Calculated properties

Calculations on GeAs4Se8 [F-43m] with r2SCAN yield an electronic part of the relative permittivity at the r²SCAN level of 13.82.
With r2SCAN+D4, we obtain for the (20-23) facet of BiZr4Te3 [P-6m2, no. 187] a specific surface energy of 0.99 J m⁻².
With r2SCAN+rVV10, we obtain for the (211) facet of A15 Mo3Os a specific surface energy of 3.57 J m⁻².
With r2SCAN, we obtain for the (10-10) facet of Ti2PdN [P6_3/mmc, no. 194] a specific surface energy of 1.84 J m⁻².